Computed values

| compound | system | theory | remark | transition-state energy relative to that on the clean surface, both referenced to the gas phase [eV] |
|---|---|---|---|---|
| the reaction Ru(C6H6)(chd)* → Ru(C6H6)* + chd* on Ru(0001) precovered with 7.5 H per nm² | 1.59 nm² cell, chd: 1,3-cyclohexadiene | rev-vdW-DF2 | this method missed its lab check on clean surfaces' barriers; the clean surface's value is doubtful; only an estimate, as no saddle converged; it binds differently on the clean surface | 2.11 |
| dissociation of adsorbed NH₃ into adsorbed NH₂ and H on C₆H₆-precovered Mo(110) (1.1 C₆H₆ per nm²) | in-plane cell area 1.75 nm² | RPBE//rev-vdW-DF2 | the clean surface's cell may differ in width | 0.13 |